Calculations on Sc2RuPd (P4/mmm, tetragonal) with LDA (remark: doubtful) yield an electronic DOS in a window of about ±0.4 eV centered on the Fermi energy of 0.353 states/eV per atom.

Calculations on a neutral arsenic-site vacancy (V_As) (site 1 of 2) in Ga3N2As (P3m1, trigonal) (36-atom cell) with HISS yield an electronic DOS in a window of about ±0.4 eV centered on the Fermi energy of 0.037 states/eV per atom.

Calculations on a neutral sulfur-site vacancy (V_S) (next to 2 Ag and 2 Ti) in Ti3Ag3S8 (R-3m, rhombohedral) (28-atom cell) with HSE06 (remark: doubtful: the average over energy may be far from the value at the Fermi level itself, and can even change the other way) yield an electronic DOS in a window of about ±0.4 eV centered on the Fermi energy of 0.240 states/eV per atom.

Calculations on neutral antisite niobium on the tin sublattice (Nb_Sn) (site 3 of 3) in SrNb6Sn6 (P6/mmm, hexagonal) (26-atom cell) with r²SCAN yield an electronic DOS in a window of about ±0.4 eV centered on the Fermi energy of 0.569 states/eV per atom.

With optB86b-vdW, we obtain for Ga substituting for Si (site 3 of 3) in Sr2MnPt3Si4 (P-4m2) (25% Ga) an electronic DOS in a window of about ±0.4 eV centered on the Fermi energy of 0.552 states/eV per atom, a spin polarization around the Fermi energy of -8.91 %, a total magnetic moment per cell of 2.65 Bohr magnetons and a largest local magnetic moment (spin contribution) of 2.933 Bohr magnetons.

With HSE06, we obtain for Fe10CoPd (C2/m, monoclinic) an electronic DOS in a window of about ±0.4 eV centered on the Fermi energy of 0.314 states/eV per atom, a spin polarization around the Fermi energy of -24.05 %, a largest local magnetic moment (spin contribution) of 3.291 Bohr magnetons and a mixing energy relative to Fe5Co and Fe5Pd in the Cmmm structure of -1.452 meV per atom.

Calculations on a neutral barium-site vacancy (V_Ba) in BaCuAs (P63/mmc, hexagonal) (24-atom cell) with SG4 (remark: doubtful) yield an electronic DOS in a window of about ±0.4 eV centered on the Fermi energy of 0.368 states/eV per atom.

With HSE06, we obtain for a neutral nitrogen-site vacancy (V_N) (next to 2 N, 3 Ti and 3 Zr) in HfZr2TiN4 (P3m1, trigonal) (32-atom cell) an electronic DOS in a window of about ±0.4 eV centered on the Fermi energy of 0.273 states/eV per atom.

Calculations on Hf3Fe2Ni (P4/mmm) with AM05 yield an electronic DOS in a window of about ±0.4 eV centered on the Fermi energy of 0.811 states/eV per atom.

With r2SCAN+D3(BJ), we obtain for neutral antisite lithium on the rhenium sublattice (Li_Re) in Li2ReO3 (R-3c, rhombohedral) (48-atom cell) an electronic DOS in a window of about ±0.4 eV centered on the Fermi energy of 0.166 states/eV per atom, a spin polarization around the Fermi energy of 25.29 %, a total magnetic moment per cell of 11.92 Bohr magnetons and a largest local magnetic moment (spin contribution) of 1.751 Bohr magnetons.

With PBEsol, we obtain for CoNiW2P4 (P-3m1, trigonal) an electronic DOS in a window of about ±0.4 eV centered on the Fermi energy of 0.316 states/eV per atom.

Calculations on Mn substituting for Fe in FeNi5P (P4/mmm) (1 in 4) with PBEsol yield an electronic DOS in a window of about ±0.4 eV centered on the Fermi energy of 0.624 states/eV per atom, a spin polarization around the Fermi energy of -17.15 %, a total magnetic moment per cell of 18.63 Bohr magnetons and a largest local magnetic moment (spin contribution) of 3.423 Bohr magnetons.

With vdW-DF-cx, we obtain for Ba5BiAs2 (I4/mcm, tetragonal) an electronic DOS in a window of about ±0.4 eV centered on the Fermi energy of 0.462 states/eV per atom.

With optB86b-vdW, we obtain for HfZr4NbN6 (P3m1, trigonal) an electronic DOS in a window of about ±0.4 eV centered on the Fermi energy of 0.347 states/eV per atom.

Calculations on neutral antisite yttrium on the indium sublattice (Y_In) in Y4In2O (I4/mmm, tetragonal) (35-atom cell) with HSE12 yield an electronic DOS in a window of about ±0.4 eV centered on the Fermi energy of 0.402 states/eV per atom.

Calculations on neutral antisite cobalt on the hafnium sublattice (Co_Hf) (site 2 of 2) in ordered Hf0.75Zr0.25Co (R-3m, rhombohedral) (32-atom cell) with r²SCAN yield an electronic DOS in a window of about ±0.4 eV centered on the Fermi energy of 0.426 states/eV per atom, a spin polarization around the Fermi energy of 62.48 %, a total magnetic moment per cell of 17.26 Bohr magnetons and a largest local magnetic moment (spin contribution) of 2.174 Bohr magnetons.

Calculations on neutral antisite vanadium on the gallium sublattice (site 1 of 2) in V12Ga3Sn (Pmmm, orthorhombic) (32-atom cell) with MS-PBEl yield an electronic DOS in a window of about ±0.4 eV centered on the Fermi energy of 1.229 states/eV per atom.

With HSE06, we obtain for neutral hydrogen in an interstitial position (H_i) in IrNi2Ge (P4/mmm, tetragonal) (32-atom cell) an electronic DOS in a window of about ±0.4 eV centered on the Fermi energy of 0.428 states/eV per atom.

With GFN1-xTB (tight binding), we obtain for neutral antisite platinum on the selenium sublattice (Pt_Se) (site 3 of 4) in Pt5S5Se4Te (P3m1, trigonal) (45-atom cell) an electronic DOS in a window of about ±0.4 eV centered on the Fermi energy of 0.241 states/eV per atom.

With TM, we obtain for Zr2Si (P-62m, hexagonal) an electronic DOS in a window of about ±0.4 eV centered on the Fermi energy of 0.747 states/eV per atom.

Calculations on a neutral silver-site vacancy (V_Ag) (site 1 of 4) in MgAg8Sn2 (P-1, triclinic) (33-atom cell) with HISS yield an electronic DOS in a window of about ±0.4 eV centered on the Fermi energy of 0.236 states/eV per atom.

Calculations on a neutral Mo vacancy in TaVMoC2 (R3m) (35-atom cell) with PBEsol yield an electronic DOS in a window of about ±0.4 eV centered on the Fermi energy of 0.522 states/eV per atom.

With LDA (VWN), we obtain for V2CoRu (P4/mmm) an electronic DOS in a window of about ±0.4 eV centered on the Fermi energy of 1.347 states/eV per atom, a spin polarization around the Fermi energy of 13.75 % and a largest local magnetic moment (spin contribution) of 1.219 Bohr magnetons.

With r²SCAN, we obtain for TiMoS2Se2 (P3m1, trigonal) an electronic DOS in a window of about ±0.4 eV centered on the Fermi energy of 0.265 states/eV per atom.

With optB88-vdW, we obtain for Pt substituting for Ni in IrNi2Sb6 (P-31m) (1 in 6) an electronic DOS in a window of about ±0.4 eV centered on the Fermi energy of 0.349 states/eV per atom.

With r²SCAN, we obtain for W substituting for Mn in PtMn (P4/mmm) (1 in 16) (remark: not the ground state) an electronic DOS in a window of about ±0.4 eV centered on the Fermi energy of 0.355 states/eV per atom, a spin polarization around the Fermi energy of -16.60 %, a total magnetic moment per cell of 66.35 Bohr magnetons and a largest local magnetic moment (spin contribution) of 4.232 Bohr magnetons.

With LDA, we obtain for Cl substituting for S (next to 3 Al and 1 Zn) in ZnAl5S8 (F-43m) (1 in 32) (remark: doubtful) an electronic DOS in a window of about ±0.4 eV centered on the Fermi energy of 0.160 states/eV per atom.

With r²SCAN, we obtain for La6In2NO (Fm-3m, cubic) an electronic DOS in a window of about ±0.4 eV centered on the Fermi energy of 0.523 states/eV per atom.

Calculations on WSTe (F-43m, cubic) with HSE12s (remark: doubtful: the cell's symmetry or starting geometry may have kept it from a lower structure) yield an electronic DOS in a window of about ±0.4 eV centered on the Fermi energy of 0.566 states/eV per atom.

With HSE12s, we obtain for YTiPd6 (Pmm2, orthorhombic) an electronic DOS in a window of about ±0.4 eV centered on the Fermi energy of 0.340 states/eV per atom.

With r²SCAN, we obtain for nickel substituting for platinum (Ni_Pt) (4-fold site) in Y2Pt3PdGe4 (C222, orthorhombic) (1 in 9) an electronic DOS in a window of about ±0.4 eV centered on the Fermi energy of 0.447 states/eV per atom.

Calculations on a neutral La vacancy in La2Ag4ZnGa3 (P-4m2) (30-atom cell) with HISS yield an electronic DOS in a window of about ±0.4 eV centered on the Fermi energy of 0.487 states/eV per atom.